Q: What does transition-state theory on HSE06-D3(BJ)//r2SCAN+rVV10 with a CCSD(T) cluster correction give for the reaction O-BCl2* + H2 → O-BHCl* + HCl (co-reactant's ligand exchange; following O-H* + BCl3 → O-BCl2* + HCl; the grafted B is bonded to one O of the surface) on α-cristobalite SiO2(101) surface with 4.9 single silanol groups/nm² (1.63 nm² cell) (remark: r2SCAN+rVV10 missed its lab check on barriers)?
A: The log10 of the barrier-crossing rate in s⁻¹ per vacant site from the gas phase at 100 °C and 1 Torr is -20.8, the log10 of the barrier-crossing rate in s⁻¹ per vacant site from the gas phase at 200 °C and 1 Torr is -15.6, the log10 of the barrier-crossing rate in s⁻¹ per vacant site from the gas phase at 300 °C and 1 Torr is -12.2 and the log10 of the barrier-crossing rate in s⁻¹ per vacant site from the gas phase at 400 °C and 1 Torr is -9.9.